First-principles data

Formula	Space group	System	Theory	Remark	Result
ordered In0.25Al0.75As	#139	Ge replacing Al (site 2 of 2), 1 in 12	DFT (PBEsol)	-	density of states within about 0.4 eV of the Fermi level 0.400 states/eV per atom
TiSb2 (titanium diantimonide)	#140	Mo replacing Ti, 1 in 8	r2SCAN meta-GGA	-	density of states within about 0.4 eV of the Fermi level 0.476 states/eV per atom
ordered TiSi0.75Ge0.25	#69	Sb replacing Ge, 1 in 4	r2SCAN meta-GGA	-	density of states within about 0.4 eV of the Fermi level 0.581 states/eV per atom
As2 Nb3 P2 Ta1	#25	S replacing P (next to 6 Nb), 25% S	r2SCAN+rVV10	-	density of states within about 0.4 eV of the Fermi level 0.296 states/eV per atom
NbWS4	P-6m2	P substituting for S (next to 3 W), 1 in 16	DFT (PBE)	doubtful	density of states within about 0.4 eV of the Fermi level 0.463 states/eV per atom
Ge3 Mo5	#140	-	r2SCAN meta-GGA	-	density of states within about 0.4 eV of the Fermi level 0.608 states/eV per atom
C2 Ta1 V1	#166	W replacing Ta, 1 in 7	optB86b-vdW	-	density of states within about 0.4 eV of the Fermi level 0.437 states/eV per atom
Sr2Pd4As2SbP	P4mm	neutral Sr vacancy (17-fold site), 30-atom cell	DFT (PBE)	-	density of states within about 0.4 eV of the Fermi level 0.506 states/eV per atom
Hf1 N2 W1	#187	-	r2SCAN meta-GGA	-	density of states within about 0.4 eV of the Fermi level 0.142 states/eV per atom
YAl2	Fd-3m	neutral Y-on-Al antisite, 24-atom cell	BLYP	-	density of states within about 0.4 eV of the Fermi level 0.571 states/eV per atom
N4 Ta3 W3	#99	O replacing N (site 4 of 4), 12.5% O	DFT-LDA	-	density of states within about 0.4 eV of the Fermi level 0.305 states/eV per atom
Ta2WMoS8	Pmm2	-	DFT (PBEsol)	-	density of states within about 0.4 eV of the Fermi level 0.405 states/eV per atom
Co7 Si6 Zr4	#229	Pt replacing Co (6-fold site), 1 in 14	SCAN	doubtful	density of states within about 0.4 eV of the Fermi level 0.405 states/eV per atom
Pt1 Se1 Te1	#156	-	rev-vdW-DF2	-	density of states within about 0.4 eV of the Fermi level 0.331 states/eV per atom
As1 Cu1 Na1	#194	neutral antisite Cu on the As sublattice, 24-atom cell	r2SCAN meta-GGA	doubtful	density of states within about 0.4 eV of the Fermi level 0.522 states/eV per atom
tetragonal Pt3Al	#127	neutral Pt vacancy defect (site 2 of 3), 32-atom cell	r2SCAN meta-GGA	-	density of states within about 0.4 eV of the Fermi level 0.531 states/eV per atom
Mo1 Ni1 P1	#189	-	rev-vdW-DF2	-	density of states within about 0.4 eV of the Fermi level 0.651 states/eV per atom
ordered PdTe0.5Se1.5	#7	neutral antisite Se on the Te sublattice, 24-atom cell	rev-vdW-DF2	-	density of states within about 0.4 eV of the Fermi level 0.586 states/eV per atom
In (indium)	#225	substitutional Zn, 1 in 27	DFT (PBE)	-	density of states within about 0.4 eV of the Fermi level 0.478 states/eV per atom
Ag5 In3	#164	-	r2SCAN meta-GGA	-	density of states within about 0.4 eV of the Fermi level 0.305 states/eV per atom
Pt3 Se5 Te1	#157	Ag replacing Pt, 1 in 9	rev-vdW-DF2	-	density of states within about 0.4 eV of the Fermi level 0.338 states/eV per atom
Al3 C3 Zn1	#160	Cd replacing Zn, 14.3% Cd	DFT (PBEsol)	doubtful	density of states within about 0.4 eV of the Fermi level 0.389 states/eV per atom
Ge5 Sn1	#119	Sb replacing Sn, 1 in 5	DFT (PBEsol)	doubtful	density of states within about 0.4 eV of the Fermi level 0.130 states/eV per atom
Co1 Ru3 Y2	#166	neutral Y vacancy defect, 24-atom cell	DFT (PBEsol)	-	density of states within about 0.4 eV of the Fermi level 1.242 states/eV per atom; spin polarisation near the Fermi level -23.35 %; net spin moment of the cell 4.699 μB; largest spin moment on one atom 1.086 μB
rutile rhodium dioxide	-	F replacing O, 1 in 16	r2SCAN meta-GGA	-	density of states within about 0.4 eV of the Fermi level 0.544 states/eV per atom
pyrite-type palladium diarsenide	-	neutral Pd vacancy defect, 24-atom cell	DFT (PBE)	-	density of states within about 0.4 eV of the Fermi level 0.442 states/eV per atom
C2 Ti1 V1	#166	-	DFT-LDA	-	density of states within about 0.4 eV of the Fermi level 0.397 states/eV per atom
TaMo3N4	C2/m	W substituting for Mo (site 1 of 2), 16.7% W	optB86b-vdW	-	density of states within about 0.4 eV of the Fermi level 0.424 states/eV per atom
Mo1 S1 Se3 Ta1	#156	neutral Se vacancy defect (site 1 of 3), 24-atom cell	rev-vdW-DF2	-	density of states within about 0.4 eV of the Fermi level 0.460 states/eV per atom
C2 Si1 Zr1	#26	neutral antisite C on the Si sublattice, 32-atom cell	DFT (PBE)	-	density of states within about 0.4 eV of the Fermi level 0.055 states/eV per atom
EuB6 (europium hexaboride)	#221	neutral Eu vacancy defect, 28-atom cell	DFT (PBEsol)	-	density of states within about 0.4 eV of the Fermi level 0.855 states/eV per atom; spin polarisation near the Fermi level 89.14 %; net spin moment of the cell 19.6 μB; largest spin moment on one atom 6.391 μB
A15 Mo3Al	Pm-3n	neutral Al-on-Mo antisite, 32-atom cell	DFT (PBEsol)	-	density of states within about 0.4 eV of the Fermi level 0.492 states/eV per atom